DFT results

methylated amorphous SiO2 with 2.8 Si-CH3/nm² and 1.4 OH/nm² (model of SiOCH), reaction C10H23Si* + H2 → C10H24Si + H* at a full inhibitor layer of (dimethylamino)dimethyl(octyl)silane (bound by SiMe2(nOct)(NMe2) + H* → SiC10H23* + C2H7N; 0.7 per nm²), 1.45 nm² periodic slab model
functional: HSE06-D3(BJ)//r²SCAN+rVV10
remark: r2SCAN+rVV10 missed its lab check on layers' densities and losses; one patch of a glass that a learned potential made; the slab may have a lower form
final-state energy with products adsorbed, relative to reactants at infinite separation: 0.76 eV
overall energy change of reaction from isolated reactants to isolated products: 1.80 eV
energy required to desorb the gaseous product: 1.04 eV

a-HfO2 with a surface OH coverage of 6.7 per nm², reaction O-H* + HfCpCl3 → O-Hf(C5H5)Cl2* + HCl (HfCpCl3 = trichloro(cyclopentadienyl)hafnium) at a full inhibitor layer of butanethiol (bound by BuSH + OH* → C4H9S* + H2O; 3.3 per nm²), 1.19 nm² periodic slab model
functional: r²SCAN+rVV10
remark: not checked against measurements; one patch of a glass that a learned potential made
overall energy change of reaction from isolated reactants to isolated products: -0.32 eV

bare TiN(100), reaction Mn(iPr-amd)2 → Mn(iPr-amd)* + iPr-amd* (Mn(iPr-amd)2 = bis(N,N'-diisopropylacetamidinato)manganese), 1.78 nm² cell
functional: rev-vdW-DF2//r²SCAN+rVV10
remark: not checked against measurements
final-state energy with products adsorbed, relative to reactants at infinite separation: -2.52 eV